First-principles data

## theta-Al2O3 [C2/m], Mg on Al's site next to N on O's site, in its lowest form at each charge
DD-r2SCAN results
remark: the pair may not be bound; the supercell may bias an open shell's anisotropy; not checked against measurements
min eig(P_ij), elastic dipole tensor, q = -1, E_F − E_VBM = 0 (positive for expansion): 7.2 eV
second-largest principal value of the elastic dipole tensor P_ij at q = -1 with the Fermi level at the valence band edge (positive sign for expansion): 10.0 eV
maximum eigenvalue of the elastic dipole tensor P_ij for q = -1 and E_F = E_VBM (positive = expansive): 13.8 eV

## O vacancy with added S near the amorphous La2O3/amorphous SiO2 interface, 0.5 Å into the amorphous La2O3 from interface 1
HISS results
remark: one site in one model; includes a wider rearrangement of the stack; the same calculation in HSE06 missed its lab check
Fermi level above the amorphous La2O3 VBM at which charge states +2 and 0 have equal formation energy: 2.15 eV

## MoSi2 [I4/mmm, no. 139], Mg diffusion via vacancies, on Si's site, paired with a vacancy of Si, rich limits set by the pure elements or spontaneous vacancies, ignoring other compounds
PBEsol on r2SCAN geometries results
remark: the same calculation in r2SCAN missed its lab check; may not be converged with the cell's size; diffusion in real samples may be far faster
Mo-rich activation energy for diffusion via equilibrium vacancies: 2.59 eV
Si-rich activation energy for diffusion via equilibrium vacancies: 3.49 eV

## rutile GeO2 [P42/mnm, no. 136], Tc replacing Ge, charge -1, spin 1, about D2h symmetry, nucleus: O with 3 Ge at 1.87 to 1.92 Å, 3.94 Å from the atom with the most spin, mean of 8 alike
DD-PBE0 on HSE06 geometries results
isotropic hyperfine parameter a for ¹⁷O: -1.30 MHz
anisotropic ¹⁷O hyperfine coupling constant b (A∥ = a + 2b): -0.26 MHz
nuclear quadrupole coupling constant of ¹⁷O: 7.96 MHz
atomic spin population (Voronoi partitioning): 0.002 electrons

## the reaction SiH2Cl2* → SiHCl2* + H* on Si-terminated IrSi(011) (axes b < a < c) precovered with 7.6 Si per nm², 1.57 nm² cell
optB88-vdW//rev-vdW-DF2 results
remark: the same calculation in rev-vdW-DF2 missed its lab check on clean surfaces' barriers; a pose with a barely broken bond is lower; an adsorbed state may be short-lived
activation barrier for the back reaction starting from separately adsorbed products: 1.22 eV

## the gas-phase dissociation PtCl2(cod)⁻ → PtCl2⁻ + cod, cod: 1,5-cyclooctadiene
ωB97M-V//ωB97X-D3(BJ) results
remark: not checked against measurements; far from the other functionals
E_diss at 0 K: 0.93 eV

## reaction Al(CH3)3* → Al(CH3)2* + CH3* on Al/Ni-terminated NiAl(110) precovered with 2.4 dmap per nm², 1.64 nm² cell, dmap: 1-dimethylamino-2-propoxide
RPBE//rev-vdW-DF2 results
remark: this method puts whole depositions too far uphill; the layer rearranges into a higher form than its reference, and a lower one may exist; the layer rearranges into a lower form than its reference; the layer has a lower arrangement that the search missed
Δ_rE for separately adsorbed species: 0.03 eV

## TaN [P-6m2, no. 187], cleavage through a sheet of Mo on Ta sites in the (10-10) plane, WC-type structure, 2.95 Mo per nm² or 1 per 4 primitive cells of the plane, neutral cell, cut between atomic planes 1.70 Å apart, with N outermost on one side and Ta on the other
r2SCAN+rVV10 on r2SCAN geometries results
remark: not checked against measurements; r2SCAN probably overstates the clean faces' magnetism; the clean faces are a reconstruction, which may need heat to form
segregation energy per Mo atom from the bulk to the relaxed fracture surface (negative for an embrittler): -0.02 eV
change in relaxed work of separation ΔW_sep/W_sep,0 relative to the pure crystal: -0.2 %
relaxed work of separation W_sep (both surfaces combined): 4.93 J/m^2

## β-Ga2O3 [C2/m, no. 12], S replacing O, on the O site with 3 Ga neighbours at a mean 1.91 Å, net spin 1 μB at charge +3 and 0 μB at charge +2
r2SCAN meta-GGA results
remark: one charge is never the lowest (negative U); one charge would lose its carrier to a band; this method missed its lab check
(+2/+3) thermodynamic transition level above the valence band edge: -0.19 eV
(+2/+3) thermodynamic transition level below the conduction band edge: 3.21 eV

## Sc single atom on free-standing 1L h-BN with a 5-7-7-5 Stone-Wales defect, where it lands from above, in a periodic sheet of 72 atoms
r2SCAN+rVV10 results
HOMO energy relative to the vacuum level on the atom's side: -3.89 eV
ε_LUMO relative to E_vac on the atom's side: -2.65 eV

## amorphous oxide with a metal composition of In:Ga:Zn = 2:1:1, O atom (neighbours Ga at 1.83 Å (which has 3 O), Zn at 1.99 Å (4 O), In at 2.18 Å (6 O); 3.35 Å from the defect) at an O vacancy with one H 3.2 Å away (charge 0; as H on metal; the missing O was bonded to 2 Ga and 1 Zn; the metals nearest to the vacant site are Ga at 1.8 Å, In at 1.9 Å, Zn at 1.9 Å, Ga at 3.2 Å and Ga at 3.3 Å)
LAK on r2SCAN geometries results
remark: a learned potential made the glass; this form is never the stable one in HSE06
local s spin magnetization inside the PAW sphere: 0.005 electrons
n_p↑ − n_p↓ within the atomic PAW sphere: 0.065 electrons

## amorphous oxide with a metal composition of In:Ga:Zn = 2:3:1, O atom (bonded to 1 In, 2 Ga and 1 Zn; 3.81 Å from the defect) at interstitial H (charge -1; as a hydroxyl; nearest metals Ga at 2.5 Å, In at 2.7 Å, In at 2.8 Å, In at 3.0 Å and Ga at 3.0 Å)
LAK on r2SCAN geometries results
remark: such values missed their lab check; a learned potential made the glass; it may ionize in a larger cell; metals trap two of the electrons, and in HSE06 such forms are almost never as stable as charge +1
¹⁷O quadrupolar coupling constant C_Q: -1.68 MHz

## amorphous oxide with a metal composition of In:Ga:Zn = 3:2:1, O atom (neighbours Ga at 1.80 Å (which has 4 O), In at 2.15 Å (6 O), In at 2.22 Å (6 O); 2.6 Å from the defect) at an O vacancy (charge 0; the missing O was bonded to 1 In, 2 Ga and 1 Zn; nearest metals Ga at 1.8 Å, In at 1.8 Å, Zn at 2.5 Å, Ga at 2.5 Å and Ga at 3.5 Å)
HSE06 on r2SCAN geometries results
remark: such values missed their lab check; a learned potential made the glass
¹⁷O quadrupolar coupling constant C_Q: 5.63 MHz
asymmetry parameter of the nuclear quadrupole interaction: 0.82

## amorphous Ga-Zn oxide (Ga:Zn = 1:2), O atom (bonded to 1 Ga and 2 Zn; 2.85 Å from the defect) at an O vacancy holding one H (charge -1; as H on metal; the missing O was bonded to 1 Ga and 3 Zn; nearest metals Ga at 1.8 Å, Zn at 2.1 Å, Zn at 2.2 Å, Zn at 2.8 Å and Zn at 3.2 Å)
LAK on r2SCAN geometries results
remark: such values missed their lab check; a learned potential made the glass; metals trap two of the electrons, and in HSE06 such forms are almost never as stable as charge +1
¹⁷O quadrupolar coupling constant C_Q: 5.30 MHz

## Si-Si cleavage reaction between F⁻(aq) and the SiF3-SiH2OH cluster model of silicon, 3 further explicit waters, etchant at 1 mol/L, associative path
DLPNO-CCSD(T)/CBS//B3LYP-D4 plus ωB97M-V/SMD solvation results
remark: this method missed its lab check; the change with temperature is unreliable
log10 of the Eyring rate constant per bond (s⁻¹) at 80 °C and 1 M etchant: -0.8

## hexafluoroacetylacetone (enol) adsorbed on bare Ta(110), coverage 0.81 per nm², intact
r2SCAN+rVV10 results
shortest bond length between an O atom of the adsorbate and an Ta atom of the surface: 2.10 Å
shortest bond length between an C atom of the adsorbate and an Ta atom of the surface: 2.20 Å
largest C-O bond length change upon adsorption: 0.188 Å
largest Δd(C-C) on adsorption: 0.149 Å
largest O-H bond length change upon adsorption: -0.035 Å

## ZrSi2(101) surface [Cmcm, no. 63], C49 structure, axes c < a < b, 13.0 Å slab, relaxed in the 1×1 cell, a cut that shares one atomic plane's atoms between the two sides, with Si outermost on one side and Zr and Si on the other, on the side cut with Si outermost, for the outermost Si atom
r2SCAN meta-GGA results
remark: may depend on the slab's thickness
z − z_bulk (z along the outward surface normal): -0.94 Å
displacement parallel to the surface from the ideal bulk site: 1.61 Å
q_Bader: -0.48 e
nearest-neighbour Si-Si distance: 2.339 Å

## protolysis reaction Al(CH3)3(g) + (CH3)2NNH2(g) → Al(CH3N(CH3)NH)(CH3)2(g) + CH4(g)
r2SCAN-D4//ωB97X-D3(BJ) results
remark: the same calculation in ωB97M-V missed its lab check on activation energies
enthalpy of activation at 298 K (singlet pathway, from separated reactants): -10.0 kJ mol⁻¹

## HfO2 [Pca21], C on O's site next to F on O's site, charge 0, spin 1/2, on the O site with 3 Hf at a mean 2.10 Å and the O site with 4 Hf at a mean 2.18 Å, about C1 symmetry, nucleus: Hf with 6 O at 2.07 to 2.30 Å and 1 C at 2.23 Å, 2.23 Å from the atom with the most spin
r2SCAN on HSE06 geometries results
remark: this charge is never the stable one; the electron may be partly the host's own
atomic spin population (Voronoi partitioning): 0.046 electrons

## bond-breaking step CH3OH* → CH3O* + hydrogen adatom on rhodium (111) with a preadsorbed PF3 density of 3.0 nm⁻², 1.01 nm² cell
harmonic transition-state theory on r2SCAN+rVV10//rev-vdW-DF2 results
remark: the same calculation in rev-vdW-DF2 missed its lab check on clean surfaces' barriers; any barrier to entering the layer is left out; the slab's lower magnetic state isn't used
log10 of the probability of reaction per impinging gas molecule at 300 °C, provided the layer does not block it: -2.0

## Y+V co-substituted HfO2 with the tetragonal P42/nmc structure (cation-site fractions: 9.38% Y, 9.38% V), stress-free, one quasi-random Hf26Y3V3O64 cell
r2SCAN+rVV10 results
remark: not checked against measurements
smallest pseudocubic lattice constant: 5.063 Å
intermediate edge length of the pseudocubic cell: 5.089 Å
pseudocubic long-axis length: 5.183 Å

## perovskite CaTiO3 with 4 Sr for Ca and 4 Hf for Ti in 8 formula units, one quasi-random cell, stress-free, space group P1, pseudocubic axes a ≤ b ≤ c
r2SCAN+rVV10 results
remark: not checked against measurements; the perovskite cell's tilts and polarity may come from its cation order
largest deviation of α, β or γ from 90°: 0.1 degrees

## the reaction CuCl* + H* → Cu* + HCl* on Al/Cu-terminated θ-CuAl2(101)
r2SCAN+rVV10//rev-vdW-DF2 results
remark: the same calculation in rev-vdW-DF2 missed its lab check; the saddle is only one stage's, and another may be higher; DFT didn't follow the whole path
activation barrier from reactants adsorbed at infinite separation: 1.81 eV

## monoclinic ZrO2 [P21/c, no. 14], complex of the O vacancy and Ti replacing Zr, charge 0, spin 1, on the O site with 3 Zr at a mean 2.09 Å, about C1 symmetry, nucleus: O with 2 Zr at 2.03 to 2.09 Å and 1 Ti at 2.04 Å, 2.04 Å from the atom with the most spin
DD-PBE0 on HSE06 geometries results
isotropic hyperfine parameter a for ¹⁷O: 2.50 MHz
anisotropic ¹⁷O hyperfine coupling constant b (A∥ = a + 2b): -1.52 MHz
nuclear quadrupole coupling constant of ¹⁷O: 1.11 MHz
atomic spin population (Voronoi partitioning): 0.031 electrons

## AuAl2 [Fm-3m], Ge migration by the vacancy mechanism, on Al's site, paired with a vacancy of Al
PBEsol on r2SCAN geometries results
remark: not checked against measurements
solute–vacancy binding energy (positive = attractive): 0.27 eV

## first transition state in the aqueous oxidation of the Si-Si bond of SiH(NH2)2-SiH3 (a cluster model of silicon-rich nitride) by HO2⁻, 3 further explicit waters, etchant at 1 mol/L, multistep oxidation; at this point: Si-O forms
ωB97M-V/SMD//B3LYP-D4 results
Si(central)–Si(leaving) Wiberg index: 0.95
IAO partial charge of the central Si: 1.08 e
leaving Si atom charge (IAO): 0.33 e
Wiberg bond index of the forming Si–O bond: 0.10

## single Os atom adsorbed on monolayer 1T-ZrS2
transition-state theory on r2SCAN+rVV10 results
remark: this method missed its lab check on barriers; a lower route may have been missed; assumes that the spin changes freely along the path; the prefactor is assumed, and may be tenfold off
adatom hop rate per path along the easy diffusion direction at 25 °C: 0.0080 s⁻¹
adatom hop rate per path along the easy diffusion direction at 100 °C: 9.8 s⁻¹
adatom hop rate per path along the easy diffusion direction at 250 °C: 36000 s⁻¹
adatom hop rate per path along the easy diffusion direction at 400 °C: 3.6e+06 s⁻¹

## fourth intermediate in the aqueous cleavage of the Si-N bond of Si(NH2)2F-N(SiH3)2 (a cluster model of silicon nitride) by water (helped by NH3), 3 further explicit waters, etchant at 1 mol/L, associative path; at this point: adduct
ωB97M-V/SMD//B3LYP-D4 results
Wiberg bond index (WBI) for the Si-N bond to the departing group: 0.68
IAO partial charge of the central Si: 1.84 e
leaving N atom charge (IAO): -1.35 e
Si-O WBO (newly formed bond): 0.81

## (101)-oriented α-cristobalite SiO2 with a single-silanol surface concentration of 4.9 × 10¹⁴ cm⁻², N atom (in C16H41N4Nb; bonded to 2 C and Nb) of reacted Nb(NtBu)(NEt2)3 (turned into C16H41N4Nb (with H2 from the slab, on O)), coverage 0.61 per nm²
PBEsol ΔSCF on r2SCAN+rVV10 geometries results
remark: not checked against measurements; other products may be lower
core-level N 1s binding-energy shift (relative to N bonded to 2 C and Nb in gaseous Nb(NtBu)(NEt2)3, a mean over 3 such atoms): 1.12 eV

## CH3CH2I adsorbed on Ru(0001) precovered with 1.3 cod per nm², 1.59 nm² cell, cod: 1,5-cyclooctadiene
r2SCAN+rVV10//rev-vdW-DF2 results
remark: the same calculation in rev-vdW-DF2 missed its lab check on clean surfaces; the clean surface's cell may differ in width
coverage-induced change in adsorption energy from the clean surface (positive if weaker): 0.24 eV

## A-La2O3, Ti replacing La, net spin 1 μB at charge 0 and 0 μB at charge -1, in a metastable form at charge -1
DD-r2SCAN results
remark: a lower electronic state was found; from an extrapolated curve; such barriers missed their lab check, and real ones can be far lower
classical electron trapping barrier from configuration-coordinate potential energy curves, defect charge 0 before capture: 0.06 eV
Marcus electron-capture barrier, q = 0: 0.08 eV

## β-Si3N4(0001) with NH2 and NH coverages of 6.0 and 6.0 nm⁻², band of the symmetric N-C stretch of CH3 bonded to N (one mode per cell) at the reacting site after the step N-H* + Mo(NtBu)2(NMe2)2 → N-Mo(NtBu)2(NMe2)* + HNMe2, 1.5 nm² cell
r2SCAN+rVV10 results
remark: the product may have lower forms
mean bond length ⟨r⟩ of the stretching bonds: 1.450 Å
Cartesian interatomic force constant along the bond: 20.0 eV/Å²
participation of the named motion in the band: 73 %